DFT results

1. Ta2WMo8 (C2/m), (100) surface, 15.5 Å film: hybrid DFT (HSE06) DOS within ~0.2 eV of E_F 0.553 states/eV per atom
2. rhombohedral PtAl4Si(10-10) (R-3m, rhombohedral), 3.7 Å slab: N12 DOS within ~0.2 eV of E_F 0.405 states/eV per atom
3. monoclinic Cu2InSe2S(010) (Cc, monoclinic), 11.7 Å slab: hybrid DFT (HSE06) DOS within ~0.2 eV of E_F 0.463 states/eV per atom
4. tetragonal CaFeNiSi2(100) (I-4m2, tetragonal), 5.8 Å slab: DFT (r2SCAN) DOS within ~0.2 eV of E_F 0.552 states/eV per atom, spin polarization around the Fermi energy -2.82 %, maximum spin magnetic moment on a single atom 2.489 μ_B
5. Cu3Au-type TaIr3(311), 5.9 Å slab: hybrid DFT (HSE06) DOS within ~0.2 eV of E_F 0.803 states/eV per atom
6. tetragonal HfTiCu3(100) (P4/nmm, tetragonal), 7.9 Å slab: DFT (PBEsol) DOS within ~0.2 eV of E_F 0.769 states/eV per atom
7. hexagonal ZrRhAs(10-10) (P-62m, hexagonal), 22.9 Å slab: DFT (PBEsol) (remark: doubtful: the cell's symmetry or starting geometry may have kept it from a lower structure) DOS within ~0.2 eV of E_F 0.552 states/eV per atom
8. orthorhombic Ti3B4(010) (Immm, orthorhombic), 6.5 Å slab: DFT (PBEsol) DOS within ~0.2 eV of E_F 0.706 states/eV per atom
9. tetragonal ZrTa2Nb3(110) (P4/mmm, tetragonal), 9.3 Å slab: HSEsol DOS within ~0.2 eV of E_F 1.054 states/eV per atom
10. Y5RuCu4, (110) slab, approximately 7 Å thick, with Au on the outermost Cu sites: DFT (LDA) DOS within ~0.2 eV of E_F 0.777 states/eV per atom
11. tetragonal NiCu4 (I4/m, tetragonal): r2SCAN+rVV10 DOS within ~0.2 eV of E_F 0.404 states/eV per atom
12. monoclinic CoCu2Al4(100) (C2/m, monoclinic), 12.5 Å slab: DFT (LDA) DOS within ~0.2 eV of E_F 0.527 states/eV per atom
13. tetragonal Mn3B2(101) (P4/mbm, tetragonal), 3.8 Å slab: DFT (PBEsol) (remark: doubtful) DOS within ~0.2 eV of E_F 0.825 states/eV per atom, spin polarization around the Fermi energy -6.38 %, maximum spin magnetic moment on a single atom 2.969 μ_B
14. monoclinic Ca2La3Ir2(110) (C2/m, monoclinic), 7.5 Å slab: DFT (r2SCAN) DOS within ~0.2 eV of E_F 0.970 states/eV per atom
15. tetragonal PdPtGe (P4/nmm, tetragonal): WC+SOC DOS within ~0.2 eV of E_F 0.173 states/eV per atom
16. tetragonal Ru2CoAl3(100) (P4/nmm, tetragonal), 10.4 Å slab: hybrid DFT (HSE06) DOS within ~0.2 eV of E_F 0.360 states/eV per atom